Calculated properties

[HSE06] tetragonal Mg1 S5 Sr4 (space group I4/mmm): computed E_gap = 3.25 eV
[r2SCAN50] AgZnTaO4 (space group I-4): computed E_gap = 6.82 eV